DFT results

| Compound | Symmetry | System | Theory | Remark | Result | observed |
|---|---|---|---|---|---|---|
| tetragonal Hf<sub>2</sub>MnRh | #123 | under uniaxial strain of -0.8% in the [110] direction | HSE06 hybrid DFT | - | volume per atom 16.3 Å^3/atom | - |
| trigonal CsLuSe<sub>2</sub> | #164 | - | MS0 | - | calculated electronic band gap 2.37 eV | - |
| cubic Ba<sub>2</sub>LaTaO<sub>6</sub> | #225 | - | HSE06 hybrid DFT | without LO-TO splitting | highest phonon wavenumber at q = 0 (without LO–TO splitting) 835 cm-1 | - |
| RbScC2S6 | R-3 | - | DFT (PBEsol) | - | volume per atom 24.4 Å^3/atom | - |
| monoclinic Y<sub>6</sub>Sb<sub>3</sub>Te<sub>2</sub>Se | #12 | - | MACE-MPA-0 (machine-learned potential) | - | formation enthalpy -1.36 eV/atom | - |
| orthorhombic TaTiN<sub>2</sub> | #51 | - | MACE-MPA-0 (machine-learned potential) | - | volume per atom 10.4 Å^3/atom | - |
| tetragonal ZrPd<sub>2</sub>Au | #139 | - | HSE06 hybrid DFT | - | elastic tensor component C<sub>13</sub> 135.8 GPa; elastic tensor component C<sub>33</sub> 260.5 GPa; elastic tensor component C<sub>44</sub> 88.16 GPa; Voigt-Reuss-Hill Poisson ratio ν<sub>VRH</sub> 0.320; aggregate compressional wave velocity V<sub>P</sub> 4.676 km s⁻¹; polycrystalline transverse sound velocity 2.407 km s⁻¹ | - |
| tetragonal KO<sub>4</sub>Cl | #121 | - | HSE06 hybrid DFT | - | calculated electronic band gap 7.74 eV | KO4Cl (Pnma): band gap = 6.0 eV (approximate value) |
| rhombohedral Cs<sub>5</sub>CuSbAs | #160 | - | HSE06 hybrid DFT | - | volume per atom 42.6 Å^3/atom | - |
| tetragonal CdNbPd<sub>2</sub> | #123 | - | SevenNet-0 (machine-learned potential) | - | K<sub>0</sub> 139 GPa | - |
| trigonal K<sub>6</sub>O<sub>2</sub>S | #162 | - | HSE06 hybrid DFT | - | volume per atom 30.8 Å^3/atom | - |
| ScSbO3 | R3m | - | PET-OMat-S (machine-learned potential) | - | volume per atom 15.2 Å^3/atom | - |